HSE06+D3 gives BBr₃ (P6₃/m) (1 GPa) a lowest zone-center optical phonon frequency (negative if imaginary) of 29.96 1/cm.

HSE06 hybrid DFT predicts that Cu₄Rh (I4/m) has a formation energy per atom of 0.01 eV per atom.

AM05+SOC predicts that alpha-Sn (Fd-3m) has a near-Fermi-level density of states (DOS, window half-width ≈ 0.4 eV) of 0.087 states/eV per atom.

DFT (PBEsol) predicts that N₄NbZr₃ (Pm3̄m) has an atomic volume of 11.5 Å³ per atom.

DFT (PBEsol) gives GeKMg₃P₄Rb (P2) a transverse wave speed cT in a polycrystalline solid of 2.380 km/s and a θD from the mean sound velocity of 270.8 K.

PET-MAD-S 1.6 (machine-learned potential) gives AlBN₂ (P3m1) (ε_biax = +1% in the (0001) plane) an atomic volume of 8.3 Å³ per atom.

RS-DDH predicts that Ca₂PtSe (P4/mmm) has a calculated Eg^dir of 1.581 eV.

r2SCAN meta-GGA predicts that O₃PtSr (Imma) (ε_biax = -1% in the (100) plane) has an atomic volume of 12.4 Å³ per atom.

DFT (PBEsol) predicts that In5GaAs3P3 (P3m1) has a Hill-averaged shear modulus GH of 29.97 GPa, a VRH Young's modulus of 77.39 GPa, an elastic tensor component C11 of 107.0 GPa, an elastic tensor component C12 of 42.67 GPa, an elastic tensor component C13 of 35.08 GPa and an elastic tensor component C33 of 115.8 GPa.

r2SCAN meta-GGA predicts that Ca₈GeP₂Sn (I4/mmm) (1 GPa) has a volumetric change of -2.286 %.

r2SCAN meta-GGA gives Y2Fe2Ga (Immm) a near-Fermi-level density of states (DOS, window half-width ≈ 0.2 eV) of 0.793 states/eV per atom, a DOS spin polarization near EF of -23.91 % and a maximum local spin moment of 2.471 μB.

r2SCAN meta-GGA predicts that CuAu-ordered AlGaN₂ (shear strain of +2.25% between the [100] and [001] directions) has a lowest zone-center optical phonon frequency (negative if imaginary) of 261.3 1/cm, an average lattice thermal conductivity at 300 K of 145.1 W/m·K, a κL perpendicular to c at 300 K of 157.8 W/m·K, a lattice thermal conductivity parallel to c (300 K) of 119.7 W/m·K and a mean κ_lat of the monoisotopic crystal at T = 300 K of 155.2 W/m·K.

HSE06 hybrid DFT gives AlGaF6 (R-3) a calculated Eg^dir of 8.639 eV.

M06 gives CdMg₂S₂Se (Cmc2₁) a calculated VBM–CBM gap of 4.10 eV.

SevenNet-l3i5 (machine-learned potential) gives CdGeLi₂Se₂Te₂ (C2) (remark: without LO-TO splitting) a highest optical phonon frequency at Γ of 341 1/cm.

PET-OMAD-S (machine-learned potential) predicts that Ag₂GeS₂Te₂Zn (Fmm2) (remark: without LO-TO splitting) has a highest optical phonon frequency at Γ of 308 1/cm.

HSE06 hybrid DFT gives Ca2AsH (P-3m1) a calculated Eg^dir of 1.520 eV.

DFT (PBEsol) gives MoSi₄Ti (P4/mmm) a resistivity ρ at 300 K of 20.8 μΩ·cm.

r2SCAN meta-GGA predicts that NiSbAs (P21/c) has an atomic volume of 18.6 Å³ per atom.

HSE06 hybrid DFT gives AuGaHgY (F4̄3m) an atomic volume of 20.7 Å³ per atom.

Experiment gives Si0.5Ge0.5 (alloy, amorphous) an optical gap of 1.45 eV (film, hydrogenated a-Si,Ge:H, about 50 at.% Ge, glow discharge, Tauc plot). GFN1-xTB (tight binding) gives GeSi (Iba2) a calculated VBM–CBM gap of 0.00 eV.

DFT (PBEsol) gives Mn₃Pt (Pm3̄m) a magnetic moment per atom of 0.47 Bohr magnetons per atom.

PBE0 predicts that CdHfO₃ (R3̄) has a calculated VBM–CBM gap of 5.34 eV.

PET-MAD-S 1.6+D3(BJ) (machine-learned potential) predicts that MgHg2Cl6 (C2/m) has a formation energy per atom of -1.27 eV per atom.